Computed values

formula & space group & method & strongest infrared line [cm-1] & strongest infrared line's intensity [km/mol] & total infrared intensity [km/mol] & highest polar longitudinal frequency [cm-1] \\
\hline
AlNi2SbZr2 & I-42d, No. 122 & DFT (r2SCAN) & 236 & 665 & 2029 & 312 \\
thorium nitride iodide & P4/nmm, No. 129 & r²SCAN+rVV10 and r²SCAN & 365 & 3008 & 3555 & 619 \\
CaAl2O4 & P21/m & DFT (r2SCAN) & 482 & 1532 & 5233 & 843 \\
Ba3LaYS6 & R-3c & r²SCAN+rVV10 and r²SCAN & 168 & 1777 & 4921 & 316 \\
lutetium scandium oxide & Pnma, No. 62 & DFT (r2SCAN) & 343 & 565 & 5007 & 711 \\
AgIn3P2Se2 & P-4m2, No. 115 & r²SCAN+rVV10 and r²SCAN & 307 & 982 & 2077 & 335 \\
Na6P4Pb3S16 & R3m, No. 160 & DFT (r2SCAN) & 522 & 3109 & 10352 & 568 \\
wurtzite-kesterite Ag2S4SiZn & - & DFT (r2SCAN) & 502 & 601 & 2546 & 534 \\